Crystal  System  Method  Remark  Result
Langmuir–Hinshelwood step Si₂H₆* + Cl* → SiH₃SiH₂* + HCl* on the (110) surface of Mo precovered with 8.9 Cl per nm²  slab area 1.12 × 10⁻¹⁴ cm² per cell  rev-vdW-DF2  this method missed its lab check on clean surfaces' barriers; an adsorbed state may be short-lived; the layer rearranges into a higher form than its reference, and a lower one may exist; only an estimate, as no saddle converged  barrier height from the separately adsorbed reactants 1.61 eV; reverse barrier height, Eb,rev, from products at infinite separation on the surface 1.00 eV
elementary step CHCCHCCH* + O* → CHCCHCC* + OH* on Ru(0001)  -  rev-vdW-DF2  this method missed its lab check  barrier height from the separately adsorbed reactants 1.80 eV